Calculated properties

Experimentally, bulk YSi2 (phase not stated) has a band gap of 0 eV (metallic, no gap). We ran DFT-PBEsol on tetragonal yttrium disilicide(110) (8.3 Å film) and found that its calculated E_g is 0.00 eV.
When Mg4In2N in I41/amd is calculated with DFT-HSE06, the calculated E_g is 0.00 eV.
We ran HSEsol on a thin film exposing the (110) face of CuInMgTi (about 11 Å thick, with Sn for the outermost In) and found that its calculated E_g is 0.00 eV.
When Zn3CdO8 in R-3 is calculated with PBEsol+U, the calculated E_g is 2.14 eV.
When a thin film exposing the (11-20) face of CoCuS2 (about 12 Å thick (on the ordered crystal's own axes)) is calculated with HSEsol, the calculated E_g is 1.33 eV.
We ran DFT-HSE06 on a thin film exposing the (001) face of CrIr2 (about 8 Å thick ({0001} on the underlying hexagonal axes)) and found that its calculated E_g is 0.00 eV.
When Fe3Pd5(110) in P4/mmm (5.7 Å film) is calculated with HSEsol, the calculated E_g is 0.00 eV.
We ran r2SCAN+rVV10 on MnPdPt4 in C2/m (remark: not the ground state) and found that its calculated E_g is 0.00 eV.
We ran DFT-HSE06 on CoRuTaZn(110) in F-43m (8.5 Å film) and found that its calculated E_g is 0.00 eV.
When Ag3AuIn8 in Ibam is calculated with DFT-HSE06, the calculated E_g is 0.00 eV.
When CaCs2H4 in I4/mmm is calculated with evGW0@r2SCAN, the calculated E_g is 5.90 eV.
When CuPt2Si2Sr(10-10) in P-3m1 (7.2 Å film) is calculated with DFT-HSE06, the calculated E_g is 0.00 eV.